Relaxed structures from a DFT study of the reaction Ta-N-H* + AlMe3 → Ta-N-AlMe2* + CH4 (next cycle's ligand exchange; following N-H* + TaCl5 → N-TaCl4* + HCl and then N-TaCl4* + NH3 → N-TaCl3(NH2)* + HCl and then N-TaCl3(NH2)* + NH3 → N-TaCl2(NH2)2* + HCl and then N-TaCl2(NH2)2* + NH3 → N-TaCl(NH2)3* + HCl and then N-TaCl(NH2)3* + NH3 → N-Ta(NH2)4* + HCl; the grafted Ta is bonded to one NH of the surface) on β-Si3N4(0001) with 6.0 NH2 and 6.0 NH per nm²

They can include metastable forms, forms that only their symmetry keeps from distorting, and reference structures, such as a clean host or a free molecule. Many lattices were held, and may come from another functional. Learned potentials proposed many of the starting structures, and made any amorphous part.

A slab (1 Al, 2 C, 57 H, 73 N, 45 Si and 1 Ta atoms), relaxed in r2SCAN+rVV10 with the first 60 atoms held:
179
Lattice="13.1581 0 0 -6.5791 11.3953 0 0 0 27.5" pbc="T T F"
H 10.907 0.976 6
H 6.859 1.361 6
H 1.971 1.461 6
H 4.328 4.775 6
H 0.28 5.159 6
H 8.55 5.26 6
H -2.251 8.573 6
H 6.859 8.958 6
H 1.971 9.058 6
H 4.546 1.866 6.36
H -0.657 2.727 6.36
H 9.268 3.005 6.359
H -2.033 5.664 6.36
H 5.922 6.525 6.36
H 2.69 6.803 6.359
H 4.546 9.463 6.36
H -0.657 10.323 6.36
H -3.89 10.602 6.359
N 8.772 0 7.197
Si 10.487 0.212 7.197
Si 7.731 1.378 7.197
Si 1.52 2.207 7.197
N -0.203 2.392 7.197
N 4.609 2.426 7.197
N 8.752 2.779 7.197
N 2.193 3.798 7.197
Si 3.908 4.011 7.197
Si 1.152 5.177 7.197
Si 8.099 6.006 7.197
N -1.97 6.225 7.197
N 6.376 6.19 7.197
N 2.173 6.577 7.197
N -4.386 7.597 7.197
Si -2.672 7.809 7.197
Si 7.731 8.975 7.197
Si 1.52 9.804 7.197
N -0.203 9.989 7.197
N 4.609 10.023 7.197
N -4.406 10.375 7.197
N 4.386 0 8.649
N 10.985 1.02 8.649
N 1.97 1.372 8.649
N 6.782 1.406 8.649
Si 5.059 1.591 8.649
Si -1.152 2.42 8.649
Si 9.251 3.586 8.649
N -2.193 3.798 8.649
N 4.406 4.818 8.649
N 0.203 5.205 8.649
N 8.549 5.171 8.649
Si -1.52 5.39 8.649
Si 5.427 6.218 8.649
Si 2.672 7.384 8.649
N 4.386 7.597 8.649
N -2.173 8.617 8.649
N 1.97 8.969 8.649
N 6.782 9.003 8.649
Si 5.059 9.188 8.649
Si -1.152 10.017 8.649
Si -3.908 11.183 8.649
N 8.771 0.001 10.133
Si 10.494 0.201 10.104
Si 7.737 1.392 10.103
Si 1.504 2.207 10.102
N -0.219 2.392 10.094
N 4.616 2.414 10.093
N 8.76 2.792 10.094
N 2.193 3.798 10.131
Si 3.913 3.998 10.1
Si 1.158 5.188 10.102
Si 8.088 6.005 10.103
N -1.961 6.212 10.094
N 6.362 6.19 10.093
N 2.182 6.59 10.094
N -4.385 7.597 10.132
Si -2.664 7.798 10.102
Si 7.739 8.986 10.102
Si 1.505 9.806 10.099
N -0.219 9.99 10.094
N 4.616 10.008 10.096
N -4.401 10.39 10.094
N 4.382 0.001 11.644
N 10.996 0.998 11.557
N 1.948 1.377 11.557
N 6.792 1.423 11.557
Si 5.073 1.587 11.553
Si -1.163 2.407 11.556
Si 9.248 3.6 11.558
N -2.191 3.798 11.643
N 4.413 4.802 11.555
N 0.215 5.222 11.556
N 8.533 5.172 11.556
Si -1.506 5.385 11.555
Si 5.422 6.205 11.555
Si 2.671 7.402 11.55
N -2.166 8.6 11.556
N 1.95 8.973 11.554
N 6.796 9.014 11.556
Si 5.078 9.182 11.555
Si -1.166 10.008 11.553
Si -3.916 11.199 11.556
N 4.389 7.594 11.651
N -0.158 2.428 12.936
N 4.543 2.445 12.935
N 8.766 2.719 12.937
N 6.428 6.215 12.936
N -2.015 6.251 12.937
N 2.183 6.514 12.934
N -0.157 10.036 12.93
N 4.56 10.046 12.935
N -4.406 10.322 12.939
Si 10.486 0.232 13.03
Si 7.727 1.365 13.019
Si 1.533 2.211 13.02
Si 3.894 4.024 13.011
Si 1.138 5.156 13.02
Si 8.124 6.003 13.024
Si -2.678 7.825 13.02
Si 7.726 8.957 13.02
Si 1.535 9.826 13.008
N 8.78 0.002 13.18
N 2.193 3.801 13.182
N -4.383 7.596 13.18
H 4.085 1.813 13.597
H 9.527 2.666 13.619
H -0.506 3.092 13.629
H -2.434 5.618 13.62
H 2.957 6.432 13.595
H 6.094 6.902 13.615
H -3.646 10.274 13.62
H -0.502 10.704 13.621
H 4.237 9.412 13.66
H 1.625 7.926 14.209
N 10.921 1.123 14.432
N 6.714 1.323 14.422
N 2.102 1.378 14.422
H 5.973 2.016 14.398
N 4.358 4.932 14.421
N 0.148 5.109 14.431
N 8.687 5.176 14.426
N -2.234 8.726 14.427
N 1.926 8.894 14.419
N 6.724 8.876 14.425
H 1.797 0.422 14.549
H 5.357 5.078 14.52
H 11.9 1.336 14.565
H 8.404 4.22 14.588
H -0.526 5.852 14.555
H -1.249 8.908 14.575
H 6.075 9.629 14.608
H 10.496 0.759 15.281
H 7.256 1.451 15.272
H 2.031 1.906 15.283
H 3.971 4.542 15.274
H 0.651 4.929 15.29
H 8.688 5.71 15.285
H -2.673 8.399 15.278
H 7.199 8.589 15.27
H 4.089 7.103 15.549
H 0.276 10.903 15.886
H 8.986 2.362 16.093
N 3.805 7.684 16.334
Ta 2.343 9.031 16.326
N 0.662 10.509 16.745
N 3.258 10.618 16.955
C 8.547 2.184 17.082
H 7.578 2.7 17.116
H 4.252 10.676 17.142
H 4.312 7.383 17.159
H -0.136 10.184 17.281
N 1.294 7.937 17.642
Al 8.464 0.292 17.688
H 9.191 2.718 17.795
H 1.592 7.024 17.955
H 0.572 8.289 18.254
C 8.147 0.078 19.62
H 1.385 10.43 19.907
H 7.285 0.662 19.97
H 9.004 0.414 20.218

A slab (1 Al, 2 C, 57 H, 73 N, 45 Si and 1 Ta atoms), relaxed in r2SCAN+rVV10 with the first 60 atoms held:
179
Lattice="13.1581 0 0 -6.5791 11.3953 0 0 0 27.5" pbc="T T F"
H 10.907 0.976 6
H 6.859 1.361 6
H 1.971 1.461 6
H 4.328 4.775 6
H 0.28 5.159 6
H 8.55 5.26 6
H -2.251 8.573 6
H 6.859 8.958 6
H 1.971 9.058 6
H 4.546 1.866 6.36
H -0.657 2.727 6.36
H 9.268 3.005 6.359
H -2.033 5.664 6.36
H 5.922 6.525 6.36
H 2.69 6.803 6.359
H 4.546 9.463 6.36
H -0.657 10.323 6.36
H -3.89 10.602 6.359
N 8.772 0 7.197
Si 10.487 0.212 7.197
Si 7.731 1.378 7.197
Si 1.52 2.207 7.197
N -0.203 2.392 7.197
N 4.609 2.426 7.197
N 8.752 2.779 7.197
N 2.193 3.798 7.197
Si 3.908 4.011 7.197
Si 1.152 5.177 7.197
Si 8.099 6.006 7.197
N -1.97 6.225 7.197
N 6.376 6.19 7.197
N 2.173 6.577 7.197
N -4.386 7.597 7.197
Si -2.672 7.809 7.197
Si 7.731 8.975 7.197
Si 1.52 9.804 7.197
N -0.203 9.989 7.197
N 4.609 10.023 7.197
N -4.406 10.375 7.197
N 4.386 0 8.649
N 10.985 1.02 8.649
N 1.97 1.372 8.649
N 6.782 1.406 8.649
Si 5.059 1.591 8.649
Si -1.152 2.42 8.649
Si 9.251 3.586 8.649
N -2.193 3.798 8.649
N 4.406 4.818 8.649
N 0.203 5.205 8.649
N 8.549 5.171 8.649
Si -1.52 5.39 8.649
Si 5.427 6.218 8.649
Si 2.672 7.384 8.649
N 4.386 7.597 8.649
N -2.173 8.617 8.649
N 1.97 8.969 8.649
N 6.782 9.003 8.649
Si 5.059 9.188 8.649
Si -1.152 10.017 8.649
Si -3.908 11.183 8.649
Si 10.492 0.201 10.102
Si 7.738 1.39 10.105
Si 1.505 2.209 10.101
N -0.219 2.392 10.093
N 4.617 2.411 10.095
N 8.761 2.792 10.093
N 2.191 3.801 10.13
Si 3.914 3.996 10.101
Si 1.159 5.191 10.103
Si 8.085 6.008 10.1
N -1.962 6.213 10.093
N 6.361 6.19 10.093
N 2.182 6.591 10.097
N 8.77 7.599 10.13
Si -2.668 7.797 10.099
Si 7.736 8.989 10.102
Si 1.508 9.803 10.103
N -0.218 9.987 10.096
N 4.614 10.009 10.094
N -4.401 10.391 10.095
N 2.193 11.393 10.13
Si -1.172 10.007 11.549
N 4.382 0.001 11.645
N 10.989 1.001 11.555
N 1.953 1.381 11.555
N 6.799 1.421 11.56
Si 5.081 1.586 11.557
Si -1.162 2.405 11.556
Si 9.25 3.605 11.551
N -2.188 3.8 11.643
N 4.414 4.798 11.553
N 0.219 5.239 11.562
N 8.534 5.179 11.553
Si -1.503 5.387 11.554
Si 5.417 6.204 11.552
Si 2.67 7.398 11.558
N 4.387 7.594 11.646
N -2.176 8.601 11.552
N 1.947 8.969 11.563
N 6.791 9.02 11.555
Si 5.071 9.183 11.555
Si -3.916 11.204 11.555
N -0.151 2.425 12.931
N 4.56 2.445 12.937
N 8.757 2.738 12.931
N -2.032 6.247 12.937
N 6.423 6.223 12.931
N -0.166 10.007 12.928
N 4.543 10.046 12.931
N -4.413 10.328 12.937
Si 10.47 0.233 13.023
Si 7.729 1.382 13.037
Si 1.543 2.217 13.019
Si 3.908 4.019 13.019
Si 1.147 5.163 13.026
Si 8.113 6.008 13.016
N 2.203 6.523 12.962
Si -2.693 7.823 13.009
Si 7.717 8.965 13.018
Si 1.529 9.818 13.019
N 8.761 0.005 13.167
N 2.201 3.807 13.178
N 8.764 7.601 13.179
H 4.146 1.817 13.627
H 9.498 2.702 13.633
H -0.492 3.1 13.616
H -2.507 5.615 13.587
H 3.014 6.369 13.571
H 6.08 6.899 13.615
H -3.667 10.305 13.632
H 4.2 9.42 13.656
H -0.612 10.473 13.711
H 2.039 7.966 14.265
N 10.933 1.121 14.421
N 2.104 1.393 14.43
N 4.363 4.928 14.408
N 0.129 5.086 14.408
N 8.681 5.18 14.422
N -2.251 8.71 14.432
N 6.715 8.898 14.425
H 11.918 1.336 14.508
N 6.883 1.499 14.531
H 6.158 2.208 14.545
H 5.343 5.144 14.525
H -0.677 5.691 14.477
N 1.973 8.973 14.469
H 1.763 0.454 14.589
H 8.375 4.226 14.566
H -1.264 8.794 14.639
H 6.076 9.665 14.585
H 6.528 0.655 14.972
H -2.758 8.39 15.249
H 10.558 0.72 15.275
H 2.068 1.949 15.276
H 3.936 4.64 15.28
H 0.537 4.831 15.296
H 8.617 5.716 15.278
H 7.198 8.641 15.276
H 0.242 7.117 15.753
H 8.611 0.714 16.08
H 2.443 5.429 16.257
Ta 1.58 9.518 16.329
N 0.271 7.702 16.587
H -1.128 9.983 16.633
N -0.225 10.433 16.572
N 2.404 11.308 16.596
H -0.689 7.841 16.881
H -0.284 11.347 17.005
C 2.247 5.333 17.332
H 9.407 0.235 17.458
H 1.6 4.458 17.481
N 2.521 8.525 17.667
H 3.206 5.1 17.812
Al 1.433 7.012 17.987
H 3.396 8.724 18.135
C 0.519 7.003 19.727
H -0.18 6.165 19.831
H -0.051 7.924 19.904
H 1.229 6.916 20.558

A slab (1 Al, 2 C, 57 H, 73 N, 45 Si and 1 Ta atoms), relaxed in r2SCAN+rVV10 with the first 60 atoms held:
179
Lattice="13.1581 0 0 -6.5791 11.3953 0 0 0 27.5" pbc="T T F"
H 10.907 0.976 6
H 6.859 1.361 6
H 1.971 1.461 6
H 4.328 4.775 6
H 0.28 5.159 6
H 8.55 5.26 6
H -2.251 8.573 6
H 6.859 8.958 6
H 1.971 9.058 6
H 4.546 1.866 6.36
H -0.657 2.727 6.36
H 9.268 3.005 6.359
H -2.033 5.664 6.36
H 5.922 6.525 6.36
H 2.69 6.803 6.359
H 4.546 9.463 6.36
H -0.657 10.323 6.36
H -3.89 10.602 6.359
N 8.772 0 7.197
Si 10.487 0.212 7.197
Si 7.731 1.378 7.197
Si 1.52 2.207 7.197
N -0.203 2.392 7.197
N 4.609 2.426 7.197
N 8.752 2.779 7.197
N 2.193 3.798 7.197
Si 3.908 4.011 7.197
Si 1.152 5.177 7.197
Si 8.099 6.006 7.197
N -1.97 6.225 7.197
N 6.376 6.19 7.197
N 2.173 6.577 7.197
N -4.386 7.597 7.197
Si -2.672 7.809 7.197
Si 7.731 8.975 7.197
Si 1.52 9.804 7.197
N -0.203 9.989 7.197
N 4.609 10.023 7.197
N -4.406 10.375 7.197
N 4.386 0 8.649
N 10.985 1.02 8.649
N 1.97 1.372 8.649
N 6.782 1.406 8.649
Si 5.059 1.591 8.649
Si -1.152 2.42 8.649
Si 9.251 3.586 8.649
N -2.193 3.798 8.649
N 4.406 4.818 8.649
N 0.203 5.205 8.649
N 8.549 5.171 8.649
Si -1.52 5.39 8.649
Si 5.427 6.218 8.649
Si 2.672 7.384 8.649
N 4.386 7.597 8.649
N -2.173 8.617 8.649
N 1.97 8.969 8.649
N 6.782 9.003 8.649
Si 5.059 9.188 8.649
Si -1.152 10.017 8.649
Si -3.908 11.183 8.649
N 8.772 -0.001 10.131
Si 10.493 0.202 10.103
Si 7.738 1.391 10.102
Si 1.505 2.208 10.102
N -0.219 2.391 10.095
N 4.618 2.414 10.095
N 8.76 2.792 10.095
N 2.192 3.798 10.131
Si 3.913 3.998 10.102
Si 1.158 5.188 10.102
Si 8.086 6.006 10.103
N -1.962 6.211 10.094
N 6.36 6.191 10.095
N 2.183 6.589 10.094
N -4.385 7.597 10.13
Si -2.664 7.796 10.1
Si 7.74 8.987 10.1
Si 1.506 9.805 10.099
N -0.218 9.989 10.092
N 4.616 10.009 10.096
N -4.4 10.39 10.095
Si -1.168 10.01 11.549
N 4.385 0.004 11.644
N 10.99 1.002 11.555
N 1.952 1.378 11.557
N 6.797 1.419 11.557
Si 5.078 1.59 11.558
Si -1.163 2.407 11.559
Si 9.245 3.602 11.558
N -2.193 3.797 11.646
N 4.41 4.802 11.555
N 0.215 5.221 11.557
N 8.53 5.175 11.556
Si -1.506 5.384 11.555
Si 5.419 6.204 11.557
Si 2.671 7.398 11.554
N -2.168 8.602 11.551
N 1.952 8.97 11.555
N 6.796 9.015 11.555
Si 5.077 9.184 11.554
Si -3.912 11.201 11.556
N 4.389 7.597 11.654
N -0.157 2.417 12.94
N 4.576 2.455 12.944
N 8.75 2.728 12.939
N -2.023 6.25 12.933
N 6.425 6.214 12.938
N 2.185 6.518 12.942
N -0.159 10.038 12.925
N 4.569 10.058 12.933
N -4.399 10.321 12.937
Si 10.481 0.237 13.026
Si 7.724 1.366 13.022
Si 1.537 2.209 13.021
Si 3.901 4.022 13.019
Si 1.142 5.155 13.021
Si 8.12 6.003 13.025
Si -2.686 7.824 13.011
Si 7.729 8.96 13.013
Si 1.531 9.823 13.005
N 8.776 0 13.174
N 2.197 3.798 13.177
N 8.77 7.596 13.178
H 4.162 1.823 13.631
H 9.507 2.681 13.624
H -0.502 3.083 13.633
H -2.442 5.617 13.616
H 2.967 6.423 13.595
H 6.074 6.873 13.632
H -3.64 10.272 13.62
H -0.494 10.728 13.6
H 4.262 9.435 13.673
H 1.693 7.925 14.252
N 10.886 1.132 14.435
N 6.745 1.272 14.443
N 2.108 1.38 14.426
N 4.333 4.94 14.421
N 0.142 5.101 14.424
N 8.688 5.183 14.427
N -2.208 8.727 14.405
H -1.203 8.86 14.444
N 1.914 8.915 14.439
N 6.733 8.925 14.438
H -0.538 5.842 14.529
H 1.805 0.425 14.56
H 11.855 1.339 14.629
H 6.099 2.03 14.619
H 8.398 4.23 14.595
H 5.316 5.12 14.576
H 6.176 9.759 14.59
H 10.37 0.852 15.263
H 7.283 1.032 15.269
H 2.041 1.914 15.283
H 3.874 4.644 15.273
H 0.64 4.953 15.293
H 8.742 5.724 15.279
H -2.531 8.321 15.276
H 7.28 8.72 15.267
H 4.753 8.546 15.695
H -0.495 10.011 15.932
Ta 2.227 9.319 16.328
H -1.451 6.736 16.431
N 4.187 8.993 16.411
N 0.097 9.956 16.756
N 2.561 11.183 17.073
H 4.775 9.176 17.217
H -0.045 10.837 17.239
H 10.077 0.071 17.335
C -1.58 7.173 17.428
H -2.578 7.631 17.465
N 1.579 7.902 17.454
H 8.481 0.32 17.625
H 2.128 7.132 17.813
Al -0.152 8.437 17.962
H -1.614 6.331 18.132
C -0.293 9.16 19.79
H -1.268 9.626 19.985
H 0.472 9.919 20.002
H -0.17 8.381 20.553

A slab (1 Al, 2 C, 57 H, 73 N, 45 Si and 1 Ta atoms), relaxed in r2SCAN+rVV10 with the first 60 atoms held:
179
Lattice="13.1581 0 0 -6.5791 11.3953 0 0 0 27.5" pbc="T T F"
H 10.907 0.976 6
H 6.859 1.361 6
H 1.971 1.461 6
H 4.328 4.775 6
H 0.28 5.159 6
H 8.55 5.26 6
H -2.251 8.573 6
H 6.859 8.958 6
H 1.971 9.058 6
H 4.546 1.866 6.36
H -0.657 2.727 6.36
H 9.268 3.005 6.359
H -2.033 5.664 6.36
H 5.922 6.525 6.36
H 2.69 6.803 6.359
H 4.546 9.463 6.36
H -0.657 10.323 6.36
H -3.89 10.602 6.359
N 8.772 0 7.197
Si 10.487 0.212 7.197
Si 7.731 1.378 7.197
Si 1.52 2.207 7.197
N -0.203 2.392 7.197
N 4.609 2.426 7.197
N 8.752 2.779 7.197
N 2.193 3.798 7.197
Si 3.908 4.011 7.197
Si 1.152 5.177 7.197
Si 8.099 6.006 7.197
N -1.97 6.225 7.197
N 6.376 6.19 7.197
N 2.173 6.577 7.197
N -4.386 7.597 7.197
Si -2.672 7.809 7.197
Si 7.731 8.975 7.197
Si 1.52 9.804 7.197
N -0.203 9.989 7.197
N 4.609 10.023 7.197
N -4.406 10.375 7.197
N 4.386 0 8.649
N 10.985 1.02 8.649
N 1.97 1.372 8.649
N 6.782 1.406 8.649
Si 5.059 1.591 8.649
Si -1.152 2.42 8.649
Si 9.251 3.586 8.649
N -2.193 3.798 8.649
N 4.406 4.818 8.649
N 0.203 5.205 8.649
N 8.549 5.171 8.649
Si -1.52 5.39 8.649
Si 5.427 6.218 8.649
Si 2.672 7.384 8.649
N 4.386 7.597 8.649
N -2.173 8.617 8.649
N 1.97 8.969 8.649
N 6.782 9.003 8.649
Si 5.059 9.188 8.649
Si -1.152 10.017 8.649
Si -3.908 11.183 8.649
Si 10.492 0.201 10.101
Si 7.736 1.386 10.105
Si 1.505 2.208 10.104
N -0.221 2.392 10.096
N 4.618 2.411 10.097
N 8.758 2.79 10.094
N 2.191 3.799 10.13
Si 3.914 3.996 10.102
Si 1.158 5.189 10.1
Si 8.087 6.011 10.099
N -1.965 6.213 10.092
N 6.362 6.19 10.092
N 2.184 6.588 10.091
N -4.385 7.601 10.13
Si -2.665 7.8 10.102
Si 7.739 8.99 10.103
Si 1.505 9.802 10.102
N -0.219 9.988 10.096
N 4.618 10.011 10.095
N -4.398 10.392 10.096
N 2.193 11.392 10.132
Si 9.241 3.606 11.547
Si 2.676 7.397 11.547
N 10.984 1.004 11.556
N 1.951 1.378 11.558
N 6.798 1.412 11.559
Si 5.08 1.587 11.561
Si -1.166 2.407 11.559
N 4.413 4.799 11.553
N 0.213 5.232 11.552
N 8.536 5.183 11.552
Si -1.509 5.388 11.552
Si 5.418 6.202 11.552
N 4.391 7.597 11.644
N -2.166 8.601 11.556
N 1.948 8.965 11.557
N 6.797 9.016 11.556
Si 5.079 9.185 11.553
Si -1.162 10.008 11.558
Si -3.913 11.201 11.56
N 4.386 0.001 11.652
N 10.961 3.8 11.651
N -0.157 2.432 12.94
N 4.572 2.453 12.943
N 8.721 2.737 12.924
N 6.42 6.216 12.934
N -2.041 6.251 12.931
N 2.211 6.504 12.939
N -0.157 10.017 12.943
N 4.569 10.058 12.929
N -4.413 10.328 12.941
Si 10.468 0.226 13.022
Si 7.711 1.362 13.039
Si 1.54 2.211 13.024
Si 3.903 4.021 13.02
Si 1.143 5.157 13.014
Si 8.112 6.013 13.013
Si -2.689 7.832 13.018
Si 7.717 8.966 13.026
Si 1.538 9.81 13.021
N 8.767 0.002 13.183
N 2.196 3.802 13.171
N 8.767 7.601 13.183
H 3.024 6.343 13.546
H 4.154 1.823 13.629
H -0.463 3.155 13.596
H -2.479 5.613 13.596
H 6.079 6.896 13.615
H -3.666 10.298 13.635
H -0.504 10.694 13.623
H 9.359 2.895 13.694
H 4.256 9.433 13.668
H 2.044 7.89 14.099
N 2.101 1.396 14.437
N 4.325 4.949 14.409
N 0.106 5.096 14.381
N 8.654 5.174 14.433
H -0.639 5.777 14.428
N -2.244 8.728 14.425
N 2.036 8.885 14.396
N 6.721 8.881 14.433
N 11 0.962 14.491
N 6.773 1.309 14.464
H 11.92 1.389 14.455
H 1.769 0.454 14.597
H 8.194 4.297 14.641
H 5.296 5.172 14.57
H -1.27 8.958 14.568
H 6.08 9.635 14.639
H 6.038 1.969 14.661
H 10.357 1.551 15.001
H 7.047 0.732 15.25
H 2.043 1.953 15.282
H 3.833 4.735 15.267
H 0.535 4.926 15.281
H 8.666 5.762 15.258
H -2.692 8.432 15.282
H 7.201 8.579 15.271
H 0.044 7.399 15.783
H 4.126 10.935 15.831
Ta 2.179 9.139 16.331
H 2.043 4.48 16.448
N 3.781 10.262 16.531
N 0.333 7.787 16.677
H -0.501 8.188 17.093
N 0.926 10.542 17.079
H 0.547 4.151 17.336
N 2.83 7.616 17.33
C 1.502 4.693 17.38
H 4.294 10.386 17.396
H 7.864 0.005 17.476
H 0.012 10.354 17.469
H 3.806 7.48 17.562
Al 1.338 6.62 17.858
H 2.078 4.206 18.179
C 0.668 6.919 19.687
H -0.311 6.45 19.855
H 0.556 7.984 19.928
H 1.337 6.5 20.449
